Simulation summary

Compound; Symmetry; Functional; Surface energy [J/m2]
Ag2CrF8 (111); #2; DFT (r2SCAN); 0.10